Compound; Space group; System; Method; Result
Ta₂WMoC₄; No. 38; neutral W-on-Ta antisite defect (W_{Ta}) (site 1 of 2), 24-atom cell; PBEsol; density of states within about 0.4 eV of the Fermi energy 0.480 states/eV per atom
SnReS₄; No. 187; substitutional Sb on the S site (Sb_{S}) (next to 3 Re), 1 in 16; PBE+D3(BJ); density of states within about 0.4 eV of the Fermi energy 0.344 states/eV per atom
Ge-IV; -; -; PBE; density of states within about 0.4 eV of the Fermi energy 0.218 states/eV per atom
ZrTa₂C₃; No. 164; neutral Ta-on-Zr antisite defect (Ta_{Zr}), 24-atom cell; RPBE; density of states within about 0.4 eV of the Fermi energy 0.309 states/eV per atom
Zr₂Ti₂CN₃; No. 160; neutral vacancy on the N sublattice (V_{N}) (site 2 of 3), 32-atom cell; PBEsol; density of states within about 0.4 eV of the Fermi energy 0.347 states/eV per atom
Ta2Hf2CN3; P-6m2; W substituting for Hf, 1 in 8; r²SCAN; density of states within about 0.4 eV of the Fermi energy 0.298 states/eV per atom
AgCu₂Sn; No. 11; substitutional Fe on the Cu site (Fe_{Cu}) (next to 2 Ag, 6 Cu and 4 Sn), 12.5% Fe; RPBE; "density of states within about 0.4 eV of the Fermi energy 0.371 states/eV per atom; spin polarisation in the vicinity of the Fermi level -28.61 %; net spin magnetisation per cell 2.362 μB; maximum site-projected spin moment 2.153 μB"
PtNi3Al4; P4/mmm; -; PBE; density of states within about 0.4 eV of the Fermi energy 0.415 states/eV per atom
Mo₄MnPtNi₂; No. 123; -; PBEsol; density of states within about 0.4 eV of the Fermi energy 0.718 states/eV per atom
HfNb₂Mo₃N₆; No. 187; substitutional C on the N site (C_{N}) (site 1 of 3), 4.17% C; PBE; density of states within about 0.4 eV of the Fermi energy 0.415 states/eV per atom
Zr3CN2; P-1; -; TPSS; density of states within about 0.4 eV of the Fermi energy 0.277 states/eV per atom
NbWMo₂S₈; No. 25; neutral S-on-Mo antisite defect (S_{Mo}) (site 1 of 2), 24-atom cell; GFN1-xTB (tight binding); density of states within about 0.4 eV of the Fermi energy 0.438 states/eV per atom
Ir₄NiPd₃Ge₃Si₅; No. 6; -; PBEsol; "density of states within about 0.4 eV of the Fermi energy 0.291 states/eV per atom; energy of mixing ΔE_mix (reference states: Ir₄Ni₄Ge₃Si₅ and Ir₄Pd₄Ge₃Si₅, both in space group Pm) 8.847 meV per atom"
SnSiGe₂; No. 186; substitutional Nb on the Sn site (Nb_{Sn}), under +0.8% of biaxial strain in the (0001) plane (on the ordered crystal's own axes), 25% Nb; r²SCAN; density of states within about 0.4 eV of the Fermi energy 0.232 states/eV per atom
Zr₈CN₇; No. 12; substitutional B on the N site (B_{N}) (site 3 of 4), 14.3% B; PBE; density of states within about 0.4 eV of the Fermi energy 0.292 states/eV per atom
YNi₂B₂C; No. 139; substitutional Cu on the Ni site (Cu_{Ni}), 10% Cu; LDA; density of states within about 0.4 eV of the Fermi energy 0.415 states/eV per atom
B2 MgAu; Pm-3m; neutral Mg-on-Au antisite, 32-atom cell; LDA; density of states within about 0.4 eV of the Fermi energy 0.289 states/eV per atom
Fe6Sn3SiGe2; P3m1; -; RPBE; "density of states within about 0.4 eV of the Fermi energy 0.850 states/eV per atom; spin polarisation in the vicinity of the Fermi level -37.40 %; maximum site-projected spin moment 1.699 μB"
LaMn2Si2; I4/mmm; As substituting for Si, 1 in 10; PBE; "density of states within about 0.4 eV of the Fermi energy 0.668 states/eV per atom; spin polarisation in the vicinity of the Fermi level -20.76 %; net spin magnetisation per cell 17.89 μB; maximum site-projected spin moment 1.867 μB"
TiMoSSe₃; No. 156; substitutional Sb on the Se site (Sb_{Se}) (site 1 of 3), 1 in 12; LDA; density of states within about 0.4 eV of the Fermi energy 0.346 states/eV per atom
FeMn; Pm-3m; Ni substituting for Mn, 12.5% Ni; PBEsol; "density of states within about 0.4 eV of the Fermi energy 1.393 states/eV per atom; spin polarisation in the vicinity of the Fermi level 31.04 %; net spin magnetisation per cell 25.09 μB; maximum site-projected spin moment 1.954 μB"
YTiGe; No. 129; neutral native Y interstitial (Yᵢ), 24-atom cell; PBEsol; density of states within about 0.4 eV of the Fermi energy 0.908 states/eV per atom
Pt₃Ni₃Al₂; No. 47; under +2.4% of biaxial strain in the (001) plane; LDA; "density of states within about 0.4 eV of the Fermi energy 0.860 states/eV per atom; maximum site-projected spin moment 0.000 μB"
In₃P₂As; No. 164; substitutional Se on the P site (Se_{P}), 1 in 8; LDA; density of states within about 0.4 eV of the Fermi energy 0.428 states/eV per atom